compound & theory & remark & Seebeck coefficient S at room temperature [uV/K] \\
\hline
melt-quenched amorphous Ti$_{58}$Ca$_{24}$La$_{12}$W$_6$ (at.%) & r2SCAN meta-GGA & a learned potential made the glass; the alloy has partly unmixed; not converged & 0.4 \\
melt-quenched amorphous Al$_{88}$Y$_{6.4}$Ni$_{5.6}$ (at.%) & r2SCAN meta-GGA & a learned potential made the glass; not converged & -5.0 \\
glassy W$_{56}$Zr$_5$N$_{39}$ (at.%) & r2SCAN meta-GGA & a learned potential made the glass; not converged & -1.0 \\
amorphous Zr62Si26Ti12 & r2SCAN meta-GGA & a learned potential made the glass; not converged & 0.8 \\
glassy Ni$_{50}$Ti$_{28}$N$_{22}$ (at.%) & r2SCAN meta-GGA & a learned potential made the glass; the alloy has partly unmixed; some cells are partly ordered; not converged & -1.5 \\
glassy Zr$_{31}$Cu$_{27}$Mo$_{26}$N$_{16}$ (at.%) & r2SCAN meta-GGA & a learned potential made the glass; not converged & 3.5 \\
glassy W$_{50}$B$_{40}$N$_{10}$ (at.%) & r2SCAN meta-GGA & a learned potential made the glass; not converged & -5.2 \\
melt-quenched amorphous W$_{40}$Ni$_{25}$B$_{10}$P$_{25}$ (at.%) & r2SCAN meta-GGA & a learned potential made the glass; not converged & 1.4 \\
amorphous Ni56Si23Mo21 & r2SCAN meta-GGA & a learned potential made the glass; not converged & 3.3 \\
glassy Ni$_{51}$Si$_{21}$N$_{28}$ (at.%) & r2SCAN meta-GGA & a learned potential made the glass; the alloy has partly unmixed; not converged & 2.0 \\
melt-quenched amorphous Ni$_{57}$W$_{43}$ (at.%) & r2SCAN meta-GGA & a learned potential made the glass; some cells are partly ordered; not converged & 2.7 \\
melt-quenched amorphous W$_{58}$Al$_{21}$Zr$_{21}$ (at.%) & r2SCAN meta-GGA & a learned potential made the glass; not converged & 2.1 \\
melt-quenched amorphous Cu$_{75}$Y$_{25}$ (at.%) & r2SCAN meta-GGA & a learned potential made the glass; not converged & 3.1 \\
amorphous Ni50B38W12 & r2SCAN meta-GGA & a learned potential made the glass; not converged & -0.1 \\
melt-quenched amorphous Zr$_{75}$Ti$_{18}$Si$_7$ (at.%) & r2SCAN meta-GGA & a learned potential made the glass; some cells are partly ordered; not converged & 1.7 \\